Calculated properties

1. Ru(C2H5)Cp(CO)2 adsorbed on Ru(10-15) precovered with 11.8 H per nm², 1.69 nm² cell: rev-vdW-DF2 Bader charge on the adsorbate (net) -0.46 e, work function change upon adsorption, ΔΦ -0.85 eV, wavenumber of the stiffest harmonic adsorbate mode 3156 cm-1